Computed values

Bi2SrBa2 in Cmc21, No. 36 was studied in r2SCAN+rVV10, where its Ba a-axis RMS displacement at 298 K equals 0.136 Å, its rms vibrational amplitude of Ba in the b direction at 298 K equals 0.156 Å, its rms vibrational amplitude of barium in the c direction at 298 K equals 0.183 Å, its Sr a-axis RMS displacement at 298 K equals 0.121 Å, its rms vibrational amplitude of Sr in the b direction at 298 K equals 0.132 Å and its rms vibrational amplitude of strontium in the c direction at 298 K equals 0.168 Å.

Within r²SCAN, Hf7TiO16 in P-1 is found to have a Hf a-axis RMS displacement at 298 K of 0.052 Å, an rms vibrational amplitude of Hf in the b direction at 298 K of 0.053 Å, an rms vibrational amplitude of hafnium in the c direction at 298 K of 0.053 Å, a Ti a-axis RMS displacement at 298 K of 0.061 Å, an rms vibrational amplitude of Ti in the b direction at 298 K of 0.068 Å and an rms vibrational amplitude of titanium in the c direction at 298 K of 0.062 Å.

Within r2SCAN+U+rVV10, VOCl in Pmmn is found to have a V a-axis RMS displacement at 298 K of 0.070 Å, an rms vibrational amplitude of V in the b direction at 298 K of 0.066 Å, an rms vibrational amplitude of vanadium in the c direction at 298 K of 0.099 Å, an O a-axis RMS displacement at 298 K of 0.079 Å, an rms vibrational amplitude of O in the b direction at 298 K of 0.066 Å and an rms vibrational amplitude of oxygen in the c direction at 298 K of 0.108 Å.

Co2YSi2 in I4/mmm, No. 139 was studied in r²SCAN, where its rms vibrational amplitude of yttrium in the c direction at 298 K equals 0.070 Å, its u_rms of Y perpendicular to c at 298 K equals 0.062 Å, its rms vibrational amplitude of cobalt in the c direction at 298 K equals 0.064 Å, its u_rms of Co perpendicular to c at 298 K equals 0.057 Å, its rms vibrational amplitude of silicon in the c direction at 298 K equals 0.066 Å and its u_rms of Si perpendicular to c at 298 K equals 0.062 Å.

Within r²SCAN, MgBi2O4 in C2/m, No. 12 is found to have a Bi a-axis RMS displacement at 298 K of 0.094 Å, an rms vibrational amplitude of Bi in the b direction at 298 K of 0.080 Å, an rms vibrational amplitude of bismuth in the c direction at 298 K of 0.098 Å, a Mg a-axis RMS displacement at 298 K of 0.088 Å, an rms vibrational amplitude of Mg in the b direction at 298 K of 0.101 Å and an rms vibrational amplitude of magnesium in the c direction at 298 K of 0.093 Å.

Within r²SCAN, Hf2N2S in P63/mmc, No. 194 is found to have an rms vibrational amplitude of hafnium in the c direction at 298 K of 0.058 Å, a u_rms of Hf perpendicular to c at 298 K of 0.055 Å, an rms vibrational amplitude of nitrogen in the c direction at 298 K of 0.065 Å, a u_rms of N perpendicular to c at 298 K of 0.064 Å, an rms vibrational amplitude of sulfur in the c direction at 298 K of 0.067 Å and a u_rms of S perpendicular to c at 298 K of 0.069 Å.

Y2BaGeN4 in Cmcm, No. 63 was studied in r²SCAN, where its Ge a-axis RMS displacement at 298 K equals 0.063 Å, its rms vibrational amplitude of Ge in the b direction at 298 K equals 0.058 Å, its rms vibrational amplitude of germanium in the c direction at 298 K equals 0.052 Å, its N a-axis RMS displacement at 298 K equals 0.073 Å, its rms vibrational amplitude of N in the b direction at 298 K equals 0.076 Å and its rms vibrational amplitude of nitrogen in the c direction at 298 K equals 0.081 Å.

AlGaMgO4 in P4122, No. 91 was studied in r²SCAN, where its rms vibrational amplitude of magnesium in the c direction at 298 K equals 0.064 Å, its u_rms of Mg perpendicular to c at 298 K equals 0.064 Å, its rms vibrational amplitude of gallium in the c direction at 298 K equals 0.057 Å, its u_rms of Ga perpendicular to c at 298 K equals 0.057 Å, its rms vibrational amplitude of aluminum in the c direction at 298 K equals 0.056 Å and its u_rms of Al perpendicular to c at 298 K equals 0.056 Å.

Li2MnSnS4 in Pna21 was studied in r²SCAN, where its Sn a-axis RMS displacement at 298 K equals 0.106 Å, its rms vibrational amplitude of Sn in the b direction at 298 K equals 0.110 Å, its rms vibrational amplitude of tin in the c direction at 298 K equals 0.107 Å, its S a-axis RMS displacement at 298 K equals 0.120 Å, its rms vibrational amplitude of S in the b direction at 298 K equals 0.119 Å and its rms vibrational amplitude of sulfur in the c direction at 298 K equals 0.118 Å.

GaInAg2S4 in I-4, No. 82 was studied in r²SCAN, where its rms vibrational amplitude of sulfur in the c direction at 298 K equals 0.128 Å and its u_rms of S perpendicular to c at 298 K equals 0.117 Å.

Sn3Sc5 in P63/mcm, No. 193 was studied in r²SCAN, where its rms vibrational amplitude of scandium in the c direction at 298 K equals 0.089 Å, its u_rms of Sc perpendicular to c at 298 K equals 0.086 Å, its rms vibrational amplitude of tin in the c direction at 298 K equals 0.093 Å and its u_rms of Sn perpendicular to c at 298 K equals 0.074 Å.

AuCa in Cmcm, No. 63 was studied in r²SCAN, where its Ca a-axis RMS displacement at 298 K equals 0.111 Å, its rms vibrational amplitude of Ca in the b direction at 298 K equals 0.108 Å, its rms vibrational amplitude of calcium in the c direction at 298 K equals 0.115 Å, its Au a-axis RMS displacement at 298 K equals 0.125 Å, its rms vibrational amplitude of Au in the b direction at 298 K equals 0.111 Å and its rms vibrational amplitude of gold in the c direction at 298 K equals 0.103 Å.

Within r²SCAN, Sr5Sn3 in I4/mcm is found to have an rms vibrational amplitude of strontium in the c direction at 298 K of 0.148 Å, a u_rms of Sr perpendicular to c at 298 K of 0.122 Å, an rms vibrational amplitude of tin in the c direction at 298 K of 0.127 Å and a u_rms of Sn perpendicular to c at 298 K of 0.107 Å.

Within r2SCAN+rVV10, In3CuSb2Te2 in P-4m2, No. 115 is found to have an rms vibrational amplitude of tellurium in the c direction at 298 K of 0.111 Å and a u_rms of Te perpendicular to c at 298 K of 0.109 Å.

SrMgCrP2O8 in P-1, No. 2 was studied in r2SCAN+U, where its Sr a-axis RMS displacement at 298 K equals 0.108 Å, its rms vibrational amplitude of Sr in the b direction at 298 K equals 0.084 Å, its rms vibrational amplitude of strontium in the c direction at 298 K equals 0.083 Å, its Mg a-axis RMS displacement at 298 K equals 0.083 Å, its rms vibrational amplitude of Mg in the b direction at 298 K equals 0.092 Å and its rms vibrational amplitude of magnesium in the c direction at 298 K equals 0.105 Å.

Within r2SCAN+rVV10, PbCl2-type barium bromide chloride in Pnma, No. 62 is found to have a Ba a-axis RMS displacement at 298 K of 0.153 Å, an rms vibrational amplitude of Ba in the b direction at 298 K of 0.149 Å, an rms vibrational amplitude of barium in the c direction at 298 K of 0.151 Å, a Br a-axis RMS displacement at 298 K of 0.163 Å, an rms vibrational amplitude of Br in the b direction at 298 K of 0.147 Å and an rms vibrational amplitude of bromine in the c direction at 298 K of 0.141 Å.